First-principles data

HSE predicts that anti-Ruddlesden–Popper Bi₂Ca₄O has a calculated E_g^dir of 1.74 eV and a calculated band-gap energy (incl. SOC) of 0.86 eV.

HSE gives Rh2UO6 in P42/mnm a calculated E_g^dir of 2.25 eV, a theoretical density of 8.56 g/cm3 and a signed distance to the hull of all other phases (positive above) of -27 meV/atom.

HSE predicts that MgBe2P2 in P-3m1 has a calculated E_g^dir of 3.52 eV, a theoretical density of 2.44 g/cm3 and a signed distance to the hull of all other phases (positive above) of -86 meV/atom.

HSE predicts that As₃O₂S₃ in I4/mmm has a calculated E_g^dir of 0.19 eV and a calculated band-gap energy (incl. SOC) of 0.17 eV.